{"compound": "monoclinic YScC", "space_group": "P2/m, no. 10", "method": "HSE06 hybrid DFT", "remark": "without LO-TO splitting", "top zone-centre optical mode [cm⁻¹]": 553}
{"compound": "rhombohedral Ta2PtAl3", "space_group": "R-3m, no. 166", "method": "r2SCAN meta-GGA", "formation energy [eV/atom]": -0.68}
{"compound": "orthorhombic BaCdSn", "space_group": "Imm2, no. 44", "method": "PET-OMat-S (machine-learned potential)", "atomic volume [Å³ per atom]": 33.1}
{"compound": "Ga3Al2Bi3Sb2", "space_group": "C2", "system": "+2.4% biaxial strain in the (001) plane, other dimensions held", "method": "r2SCAN meta-GGA", "strain energy Es [meV atom⁻¹]": 11.65, "average of the two in-plane principal stresses (tension taken as positive) [GPa]": 2.406}
{"compound": "Ge3Si2", "space_group": "R-3m", "system": "+3% biaxial strain in the (0001) plane", "method": "DFT (PBEsol)", "atomic volume [Å³ per atom]": 22.6}
{"compound": "hexagonal BBr3", "space_group": "P63/m, no. 176", "system": "under 2 GPa pressure", "method": "HSE06+D3", "lowest optical-branch frequency at the BZ center (negative for an imaginary mode) [cm⁻¹]": 36.72}
{"compound": "monoclinic Au3Cu2Ag", "space_group": "C2/m, no. 12", "method": "PET-MAD-S 1.6 (machine-learned potential)", "bulk modulus [GPa]": 121}
{"compound": "monoclinic InB3N4", "space_group": "Cm, no. 8", "system": "-0.5% equibiaxial strain in (001)", "method": "GW (G0W0@r2SCAN)", "calculated Eg [eV]": 1.62}
{"compound": "NbRu5Al4", "space_group": "P4/mmm", "method": "PET-MAD-S 1.6 (machine-learned potential)", "remark": "without LO-TO splitting", "top zone-centre optical mode [cm⁻¹]": 380}
{"compound": "hexagonal NaBrF2", "space_group": "P63/mmc, no. 194", "system": "under 8 GPa pressure", "method": "DD-RSH-CAM", "calculated Eg [eV]": 5.10}
{"compound": "tetragonal K5AuO2Te", "space_group": "P4/mmm, no. 123", "method": "MACE-MPA-0+D3(BJ) (machine-learned potential)", "lowest optical-branch frequency at the BZ center (negative for an imaginary mode) [cm⁻¹]": 61.34}
{"compound": "orthorhombic MgZnO2", "space_group": "Pmmn, no. 59", "system": "+3% equibiaxial strain in (100)", "method": "DFT (PBEsol)", "strain energy Es [meV atom⁻¹]": 17.15, "average of the two in-plane principal stresses (tension taken as positive) [GPa]": 9.590}
{"compound": "monoclinic ZrV2TaN4", "space_group": "P2/m, no. 10", "method": "DFT (PBEsol)", "remark": "without LO-TO splitting", "top zone-centre optical mode [cm⁻¹]": 596}
{"compound": "cubic La2ZnSi", "space_group": "Fm-3m, no. 225", "method": "DFT (PBEsol)", "formation energy [eV/atom]": -0.46}
{"compound": "Ag3PO4", "space_group": "P-3m1", "method": "rVV10", "lowest optical-branch frequency at the BZ center (negative for an imaginary mode) [cm⁻¹]": 34.94}
{"compound": "Cd2MnI5Cl", "space_group": "Cm", "system": "+3% uniaxial strain along [100], other dimensions held", "method": "PBEsol+DMFT", "maximum long-time d-shell magnetic moment in the paramagnetic phase [Bohr magnetons]": 4.873, "largest instantaneous d-shell magnetic moment [Bohr magnetons]": 4.886}
{"compound": "SrPdCuZn", "space_group": "R3m", "method": "DFT (PBEsol)", "product of resistivity and electron mean free path in the ab plane [10⁻¹⁶ Ω m²]": 10.47, "Poisson's ratio (Hill)": 0.304, "longitudinal sound velocity vl (polycrystalline) [km/s]": 3.778, "polycrystalline shear wave velocity [km/s]": 2.006, "Debye temperature from elastic constants [K]": 242.5}
{"compound": "orthorhombic In2AlBN4", "space_group": "Amm2, no. 38", "method": "DFT (PBEsol)", "remark": "without LO-TO splitting", "top zone-centre optical mode [cm⁻¹]": 794}
{"compound": "tetragonal Sr2IrZnC", "space_group": "P4/mmm, no. 123", "method": "MACE-MPA-0 (machine-learned potential)", "atomic volume [Å³ per atom]": 24.2}
{"compound": "cubic elpasolite Cs2KInCl6", "method": "DFT (PBEsol)", "calculated Eg [eV]": 3.65}
{"compound": "rhombohedral BaSr4", "space_group": "R-3m, no. 166", "method": "DFT (PBEsol)", "atomic volume [Å³ per atom]": 52.5}
{"compound": "YErC4", "space_group": "Cmmm", "system": "on the lattice of LaYC4", "method": "r2SCAN meta-GGA", "remark": "doubtful: the cell isn't fully relaxed", "calculated Eg [eV]": 0.00}
{"compound": "rhombohedral CoNiSn4", "space_group": "R-3m, no. 166", "method": "DFT (PBEsol)", "remark": "without LO-TO splitting", "top zone-centre optical mode [cm⁻¹]": 202}
{"compound": "tetragonal SrMg2Bi2", "space_group": "I4/mmm, no. 139", "system": "-1% equibiaxial strain in (001)", "method": "HSE06 hybrid DFT", "calculated Eg [eV]": 0.51}
{"compound": "cubic K2HgSe", "space_group": "Fm-3m, no. 225", "method": "DFT (PBEsol)", "lowest optical-branch frequency at the BZ center (negative for an imaginary mode) [cm⁻¹]": 46.55, "average high-frequency dielectric constant": 6.685, "long-wavelength refractive index n∞ averaged over polarisation directions": 2.586, "birefringence (ne − no)": 0.000}
{"compound": "cubic Be3CdSe4", "space_group": "P-43m, no. 215", "method": "DFT (PBEsol)", "average κL at 300 K [W m⁻¹ K⁻¹]": 14.30, "average κL at 300 K (isotopically pure) [W m⁻¹ K⁻¹]": 15.44}
{"compound": "rhombohedral HgGa4P4Se", "space_group": "R3m, no. 160", "system": "+1.5% equibiaxial strain in (0001)", "method": "MS0", "average of the two in-plane principal stresses (tension taken as positive) [GPa]": 2.513}
{"compound": "monoclinic CsNa2Sc3Se6", "space_group": "Cm, no. 8", "method": "DFT (PBEsol)", "total (electronic + ionic) dielectric constant": 19.8}
{"compound": "Ta5Ru", "space_group": "C2/m", "system": "+3% uniaxial strain along [010]", "method": "r2SCAN meta-GGA", "a [Å]": 10.20, "b lattice parameter [Å]": 3.341, "cell parameter along the c axis [Å]": 6.444, "ρ [g cm⁻³]": 16.09, "⟨dNN⟩ [Å]": 2.791, "distance from tantalum to the closest atom in its first coordination shell [Å]": 2.786}
{"compound": "orthorhombic Mg2TeO5", "space_group": "Cmcm, no. 63", "method": "DFT-LDA", "remark": "doubtful: it includes the strain energy of another functional's geometry", "formation energy [eV/atom]": -2.26}
{"compound": "rhombohedral ZnAlSbSe", "space_group": "R3m, no. 160", "method": "DSH", "calculated Eg [eV]": 1.21}
{"compound": "triclinic BiTe2", "space_group": "P-1, no. 2", "method": "SCAN+rVV10", "atomic volume [Å³ per atom]": 33.8}